Computed values

SevenNet-l3i5 (machine-learned potential) predicts that AsNb2P (010) in No. 44 (6.8 Å film) has a specific surface energy of 2.2 J/m².

DFT-PBEsol gives the (10-10) surface of Li2ZrF6 in P-31m (4.3 Å film) an electron affinity (EA) of 1.9 eV.

DFT (LDA) gives a freestanding sheet of NbScSe4 in No. 10 (2 layers) a density of states within about 0.2 eV of the Fermi energy of 0.181 states/eV per atom.

DFT-PBE gives Au2GaSn2Sb in P-4m2 (remark: doubtful) a density of states within about 0.4 eV of the Fermi energy of 0.485 states/eV per atom.

DFT-PBEsol predicts that AgLiSe (100) in No. 4 (8.2 Å film) has an ionisation energy of 5.1 eV.

DFT-PBE gives a chlorine-on-selenium substitution (ClSe) (site 2 of 6) in Cd2MgSe3 in No. 156 (1 in 18) a unit-cell parameter a of 4.365 Å, a c-axis lattice parameter of 21.25 Å, an average bond length at the dopant site (4 nearest neighbors) of 2.851 Å and a volume change per atom of 1.291 %.

DFT (LDA) predicts that CoNi2Si6 (11-20) in No. 164 (7.6 Å film) (remark: doubtful) has a density of states within about 0.2 eV of the Fermi energy of 0.259 states/eV per atom.

PBEsol+D3(BJ) predicts that neutral hydrogen in an interstitial position (H_i) in antifluorite lithium sulphide in No. 225 (48-atom cell) (remark: doubtful: differences from other cells or methods may come from unequal k-meshes, smearings or other settings) has a largest single-site spin moment (m_max) of 0.182 Bohr magnetons.

optB86b-vdW predicts that Cd4S3Se2Zn (100) in No. 44 (6.2 Å film) has an ionisation energy of 5.9 eV.

DFT-PBE gives In substituting for Zn in CdZnSn2O6 in R3 (1 in 4) a theoretical widest gap in the density of states around EF of 0.877 eV and a theoretical electronic gap between occupied and empty levels of 0.000 eV.

DFT-PBEsol predicts that Al2In3P5 in No. 160 has an elastic stiffness c13 of 41.40 GPa, an elastic stiffness c33 of 141.4 GPa, an elastic stiffness c44 of 31.97 GPa, a ν_VRH of 0.287, an estimated Vickers hardness (empirical correlation) of 5.524 GPa and a longitudinal acoustic velocity (polycrystalline average) of 5.579 km s⁻¹.

PBEsol+D3(BJ) predicts that the (100) surface of Ga2NAs in Pmn21 (5.4 Å film) has an electron affinity (EA) of 4.3 eV.

PET-OMat-S (machine-learned potential) predicts that CoFe (010) in No. 65 (12.0 Å film) has a specific surface energy of 2.3 J/m².

DFT-PBEsol gives the (11-20) surface of Pb2SSe in R-3m (8.6 Å film) (remark: doubtful: it includes the strain energy of another functional's geometry) a specific surface energy of 0.4 J/m².

RPBE predicts that AlIn3P4 (11-20) in No. 156 (10.2 Å film) (remark: doubtful: it includes the strain energy of another functional's geometry) has a specific surface energy of 0.5 J/m².

DFT-PBE gives scheelite-type barium tungsten oxide (001) (12.9 Å film) a theoretical minimum direct band gap of 4.523 eV.

DFT-PBEsol predicts that the (110) surface of molybdenum monoboride (MoB) in No. 141 (5.5 Å film) has a WF of 4.7 eV.

DFT-PBEsol predicts that Ge6NbTa2 in No. 21 has a unit-cell parameter a of 4.937 Å, a unit cell dimension b of 8.551 Å, a c-axis lattice parameter of 6.753 Å, a theoretical density of 10.38 g cm⁻³, a mean nearest-neighbour distance of 2.657 Å and a shortest interatomic contact of 2.652 Å.

DFT-PBE gives P substituting for C in C in I41/amd (under -1% of biaxial strain in the (001) plane, 1 in 32) (remark: doubtful: it includes the strain energy of another functional's geometry) a substitution energy E_sub of 7.0 eV.

DFT-HSE06 predicts that a freestanding sheet of CrGeTe3 has a theoretical widest gap in the density of states around EF of 1.009 eV, a theoretical electronic gap between occupied and empty levels of 1.009 eV and a largest single-site spin moment (m_max) of 3.284 Bohr magnetons.

DFT-PBE gives CoFe2Ni in No. 47 a density of states within about 0.2 eV of the Fermi energy of 1.006 states/eV per atom, a spin polarisation near the Fermi level of -66.46 % and a largest single-site spin moment (m_max) of 2.623 Bohr magnetons.

PET-OMat-S (machine-learned potential) gives GeIrNi (001) in No. 129 (18.3 Å film) a specific surface energy of 1.6 J/m².

DFT-r2SCAN predicts that Hf2N4VZr in No. 65 (remark: doubtful: it includes the strain energy of another functional's geometry) has a formation energy per atom of -1.7 eV per atom.

vdW-DF-cx gives a sulfur-on-nitrogen substitution (SN) (next to 3 Al and 1 Ga) in AlGa2N3 in No. 156 (1 in 12) (remark: doubtful: it includes the strain energy of another functional's geometry) a substitution energy E_sub of 2.9 eV.

AM05 gives F4NaRb3 in No. 221 (remark: doubtful) a directionally averaged hole effective mass (harmonic mean) of 2.362 mₑ.

DFT-r2SCAN predicts that a neutral vacancy on the bismuth sublattice (VBi) (4-fold site) in Bi13O20 in No. 197 (33-atom cell, Bi-rich) has an E_form of 5.7 eV.

DFT-PBE gives hexagonal tantalum disilicide (0001) (8.7 Å film) a density of states within about 0.2 eV of the Fermi energy of 0.755 states/eV per atom.

DFT-PBE predicts that the (100) surface of hafnium titanate (HfTiO4) in No. 119 (5.9 Å film) has a theoretical E_gap of 2.5 eV. Experiment gives HfTiO4 (orthorhombic, Pbcn) an optical gap of 3.42 eV (film, annealed, indirect allowed transition, XPS Hf:Ti 0.38:0.62, optical absorption).

HSE06@PBE predicts that the (110) surface of CsTlClI in P4mm (3.4 Å film) has an ionisation energy of 5.4 eV.

PET-OMat-S+D3(BJ) (machine-learned potential) gives a phosphorus-on-selenium substitution (PSe) in MoSeTe in No. 187 (1 in 8) a substitution energy E_sub of 0.9 eV.

DFT-PBE predicts that AlNiZr (10-10) in No. 189 (6.0 Å film) has a mean nearest-neighbour distance of 2.544 Å, a slab thickness d between the centres of the outermost atoms of 4.518 Å and a shortest interatomic contact of 2.431 Å.

DFT-r2SCAN predicts that mullite-type Al4Bi2O9 has a formation energy per atom of -2.7 eV per atom.